formula  system  method  remark  segregation energy from a substitutional site in bulk RuAl (negative if bound) [eV]
Sn substituting for Ru at the Σ3 (111)[1-10] symmetric tilt grain boundary in CsCl-type RuAl  substituting for Ru 2.6 Å from the boundary plane, one solute atom per 0.62 nm²  r²SCAN  not checked against measurements  0.39